r2SCAN with HSE06 band edges run on VPt2/Ga2AsSb (110) interface (remark: this method failed its lab check) finished: electron barrier = 0.18 eV, hole barrier = 0.23 eV
dielectric-dependent PBE0 run on InSb–Al2O3 interface (remark: a learned potential made the glass; this method failed its lab check) finished: calculated insulator gap = 7.250 eV
HSE06+SOC run on interface of In0.3125Al0.0625Ga0.625Sb with In0.75Ga0.25As0.5Sb0.5 on In0.5Al0.5Sb(001) (remark: a layer has next to no gap) finished: electron barrier from the first layer into the second = -0.437 eV, hole barrier from the first layer into the second = 0.184 eV, calculated first layer's gap = 0.184 eV, calculated second layer's gap = -0.070 eV
a dielectric-dependent hybrid+SOC run on interface of β-Ga2O3 with β-Al0.5In0.25Ga1.25O3 on β-Al0.25Ga1.75O3(001) (remark: this method failed a lab check: barrier for holes) finished: hole barrier from the first layer into the second = -0.067 eV
r2SCAN+rVV10 run on hexagonal Co (0001) with a CaF2 (111) overlayer (remark: an idealized interface; this method failed its lab check) finished: inverse interface capacitance with frozen ions = 0.3 m²/F, added equivalent oxide thickness with frozen ions = 0.1 Å
r2SCAN+rVV10 with HSE06 band edges run on Im-3m Ta(100) on I41/amd BaCu2O2(112) (remark: this method failed a lab check: a barrier's change between two metals on one substrate) finished: electron barrier = 0.67 eV, hole barrier = 1.92 eV
r2SCAN with hybrid band edges run on 4H-SiC–Y0.8Si0.2O1.6 interface (remark: a learned potential made the glass) finished: hole barrier = 2.619 eV
r²SCAN run on Pt2Si/CdSe (0001) interface finished: interface energy = 1.20 J/m²
r2SCAN+rVV10 run on anti-rutile-type Ti2N (111) with a Cu (001) overlayer finished: work of separation = 2.69 J/m², work of adhesion (at most twice the metal's surface energy) = 2.69 J/m², contact angle = 71 degrees, spacing = 2.12 Å
r²SCAN run on NbO/CdZnTe2 (001) interface finished: interface energy = -0.34 J/m²
HSE06+SOC run on interface of Si0.21875Ge0.6875Sn0.09375 with Si0.46875Ge0.40625Sn0.125 on Ge(110) finished: electron barrier from the first layer into the second = -0.126 eV, hole barrier from the first layer into the second = 0.200 eV, calculated first layer's gap = 0.714 eV, calculated second layer's gap = 0.789 eV
r²SCAN run on Ru2B3/Si (100) interface finished: interface energy = 1.10 J/m²